| crystal | space group | system | method | remark | work function [eV] |
|---|---|---|---|---|---|
| TeSe2 | - | substitutional P on the Se site in a sheet, 1 in 24 | r2SCAN meta-GGA | - | 5.35 |
| Au5Ni | C2/m, No. 12 | (100) face, 4.4 Å film | HSE06 hybrid DFT | doubtful: the cell's symmetry or starting geometry may have kept it from a lower structure | 5.05 |